C54 RuAl2, +1% biaxial strain in the (100) plane by LDA => energy relative to the unstrained cell 3.307 meV/atom, mean in-plane stress, positive in tension 3.955 GPa
IrO2 (P4_2/mnm), +1% uniaxial strain along [100] by SevenNet-0 (machine-learned potential) => energy relative to the unstrained cell 0.280 meV/atom, uniaxial stress, positive in tension 0.817 GPa
A15 Nb3Ge, +3% uniaxial strain along [001] by WC (remark: doubtful) => energy relative to the unstrained cell 5.703 meV/atom
delafossite CuInO2 (R-3m), +1% uniaxial strain along [0001] by r2SCAN => energy relative to the unstrained cell 1.083 meV/atom, uniaxial stress, positive in tension 2.527 GPa
B1 AgCl, +1.6% uniaxial strain along [111] by PBEsol => energy relative to the unstrained cell 0.225 meV/atom, uniaxial stress, positive in tension 0.226 GPa
Ge2Si (I-4m2), +4.5% shear strain between [001] and [110] by Tersoff (force field) => energy relative to the unstrained cell 9.385 meV/atom, shear stress 3.072 GPa
Ba4PoTe3 (Pm-3m), +1.6% biaxial strain in the (001) plane by r2SCAN => energy relative to the unstrained cell 5.229 meV/atom, mean in-plane stress, positive in tension 1.118 GPa
hafnon (HfSiO4), +3% biaxial strain in the (001) plane by LDA => energy relative to the unstrained cell 23.54 meV/atom, mean in-plane stress, positive in tension 11.57 GPa
AlZn3 (R-3m), +3% biaxial strain in the (0001) plane, other dimensions held by r2SCAN-L (remark: doubtful) => energy relative to the unstrained cell 14.66 meV/atom
BaS2 (I4/mcm), +1.5% biaxial strain in the (001) plane by r2SCAN => energy relative to the unstrained cell 3.401 meV/atom, mean in-plane stress, positive in tension 1.384 GPa
W4S3Se5 (P3m1), -2.4% biaxial strain in the (0001) plane by GFN1-xTB (tight binding) (remark: doubtful: it relaxed to a cell whose proportions differ from the given one's by over 8%) => energy relative to the unstrained cell 14.67 meV/atom, mean in-plane stress, positive in tension -5.665 GPa
Rb2HOBr (P2_1/m), -1% uniaxial strain along [001] by r2SCAN => energy relative to the unstrained cell 0.187 meV/atom, uniaxial stress, positive in tension -0.226 GPa
Ag3As11 (Cm), +2% biaxial strain in the (001) plane by PBEsol => energy relative to the unstrained cell 4.316 meV/atom
SiGe (P-6m2), +2.4% shear strain between [0001] and [11-20] by Tersoff (force field) => energy relative to the unstrained cell 1.914 meV/atom, shear stress 1.198 GPa
Hf2SnPtSe8 (P2/m), -1.2% uniaxial strain along [100] by HSE06+D3(BJ) => energy relative to the unstrained cell 0.813 meV/atom, uniaxial stress, positive in tension -1.002 GPa
Cs3PS3 (R3m), +1.5% uniaxial strain along [1-100] by MACE-MPA-0 (machine-learned potential) => energy relative to the unstrained cell 0.117 meV/atom, uniaxial stress, positive in tension 0.000 GPa
SiGe3 (R3m), -3% biaxial strain in the (0001) plane by rev-vdW-DF2 => energy relative to the unstrained cell 22.92 meV/atom, mean in-plane stress, positive in tension -5.620 GPa
CdZnSeTe (P3m1), -4.5% biaxial strain in the (0001) plane, other dimensions held by Stillinger-Weber (force field) => energy relative to the unstrained cell 54.41 meV/atom, mean in-plane stress, positive in tension -8.359 GPa
MgCdO2 (R-3m), +2.4% biaxial strain in the (0001) plane by r2SCAN => energy relative to the unstrained cell 10.75 meV/atom, mean in-plane stress, positive in tension 6.417 GPa
W2N (P63/mmc), +0.8% biaxial strain in the (0001) plane by PET-OMAD-S (machine-learned potential) => energy relative to the unstrained cell 2.670 meV/atom, mean in-plane stress, positive in tension 4.551 GPa
rhombohedral BN, +1.5% biaxial strain in the (0001) plane by rev-vdW-DF2 => energy relative to the unstrained cell 12.86 meV/atom, mean in-plane stress, positive in tension 15.09 GPa
Pd3In (Pm-3m), +1.5% biaxial strain in the (111) plane, other dimensions held by MACE-MPA-0 (machine-learned potential) => energy relative to the unstrained cell 6.163 meV/atom, mean in-plane stress, positive in tension 3.783 GPa
CsRbH2S2 (Pm), +1.5% biaxial strain in the (100) plane, other dimensions held by PET-OMat-S (machine-learned potential) => energy relative to the unstrained cell 1.036 meV/atom, mean in-plane stress, positive in tension 0.356 GPa
SrSeO4 (I41/a), -2.25% biaxial strain in the (001) plane by r2SCAN => energy relative to the unstrained cell 7.053 meV/atom, mean in-plane stress, positive in tension -3.738 GPa
Cs2SrPb2Se4 (C2/m), -1.5% biaxial strain in the (001) plane, other dimensions held by LDA => energy relative to the unstrained cell 3.142 meV/atom, mean in-plane stress, positive in tension -1.046 GPa
Mg2C3 (C2/m), +3% biaxial strain in the (100) plane, other dimensions held by r2SCAN => energy relative to the unstrained cell 13.53 meV/atom, mean in-plane stress, positive in tension 6.210 GPa
CsRbCd2P2 (P4mm), +0.8% biaxial strain in the (001) plane by rev-vdW-DF2 => energy relative to the unstrained cell 0.689 meV/atom, mean in-plane stress, positive in tension 0.465 GPa
CaCuTeF (P4/nmm), +0.75% biaxial strain in the (001) plane by r2SCAN => energy relative to the unstrained cell 0.649 meV/atom, mean in-plane stress, positive in tension 0.725 GPa
BeZn3Te4 (P-4m2), +2.4% biaxial strain in the (100) plane, other dimensions held by r2SCAN => energy relative to the unstrained cell 11.60 meV/atom, mean in-plane stress, positive in tension 2.717 GPa
AcScTeO6 (P312), -2% uniaxial strain along [0001] by r2SCAN => energy relative to the unstrained cell 2.087 meV/atom, uniaxial stress, positive in tension -2.234 GPa
SrGa4O7 (C2/c), +1.6% uniaxial strain along [001] by r2SCAN => energy relative to the unstrained cell 1.635 meV/atom, uniaxial stress, positive in tension 2.317 GPa
Cd3HgS2Se2 (R3m), +3% biaxial strain in the (10-10) plane by Stillinger-Weber (force field) => energy relative to the unstrained cell 16.01 meV/atom, mean in-plane stress, positive in tension 3.164 GPa